Calculated properties

With PBEsol on HSE06 geometries, we obtain for Ag on In's site in bixbyite In2O3 (space group Ia-3) (charge -1, spin 1/2, on the In site with 6 O at a mean 2.19 Å, about C2 symmetry, nucleus: In with 6 O at 2.15 to 2.23 Å, 3.34 Å from the atom with the most spin, mean of 2 alike) a ¹¹⁵In nuclear quadrupole coupling constant of -99.8 MHz and a site spin magnetisation (Voronoi-cell integration) of -0.001 electrons.